Rb3NaRu2O8 [P-3m1] by r2SCAN -> lattice constant a 6.053 Å, lattice constant c 7.912 Å
Zr5InPb3 [P63/mcm], substitutional scandium impurity at the zirconium site (7-fold site), site fraction 1/20 by r2SCAN -> lattice constant a 8.904 Å, lattice constant c 6.019 Å, mean distance from the doped site to its 7 nearest neighbours 3.022 Å, change in volume per atom 0.071 %
AgP3O8 [C2/m] by HSE06 -> lattice constant a 7.691 Å, lattice constant b 4.834 Å, lattice constant c 8.260 Å, density 3.579 g/cm³, mean distance to the nearest neighbour 1.586 Å, β of the conventional cell 96.56 °
Mg5LaY2 [Fmmm] by PBEsol -> lattice constant a 7.451 Å, lattice constant b 7.462 Å, lattice constant c 15.10 Å, density 3.467 g/cm³, mean distance to the nearest neighbour 3.184 Å, mean distance from La to its 8 nearest neighbours 3.230 Å
CaSn2 [R-3m], substitutional indium impurity at the tin site (6-fold site), dopant: In, 25% by r2SCAN -> lattice constant a 4.550 Å, lattice constant c 30.88 Å, mean distance from the doped site to its 6 nearest neighbours 3.022 Å, change in volume per atom -0.299 %
orthorhombic perovskite PbZrO3 [Pbam], substitutional silver impurity at the lead site (8-fold site), site fraction 1/8 by r2SCAN -> lattice constant a 5.851 Å, lattice constant b 11.69 Å, lattice constant c 8.235 Å, mean distance from the doped site to its 8 nearest neighbours 2.846 Å, change in volume per atom -2.108 %
Zr3TaWC5 [R3m] by r2SCAN -> lattice constant a 3.244 Å, lattice constant c 39.61 Å
La3YIn4 [P4/mmm] by r2SCAN -> lattice constant a 3.873 Å, lattice constant c 15.89 Å
InGa6As7 [Imm2], substitutional antimony impurity at the arsenic site (site 4 of 4), site fraction 1/14 by r2SCAN -> lattice constant a 4.074 Å, lattice constant b 28.52 Å, lattice constant c 5.763 Å, mean distance from the doped site to its 4 nearest neighbours 2.608 Å, change in volume per atom 1.750 %
SrRh6GeAs3 [P-6m2], Sn substituting for As, 1 in 9 by r2SCAN -> lattice constant a 7.262 Å, lattice constant c 3.858 Å, mean distance from the doped site to its 6 nearest neighbours 2.641 Å, change in volume per atom 1.363 %
B11 TiAg [P4/nmm], W substituting for Ti, 1 in 16 by r2SCAN -> lattice constant a 2.880 Å, lattice constant c 8.222 Å, mean distance from the doped site to its 12 nearest neighbours 2.858 Å, change in volume per atom -0.572 %
Ba2Ag4Sn3Bi [P-4m2] by r2SCAN -> lattice constant a 4.872 Å, lattice constant c 11.59 Å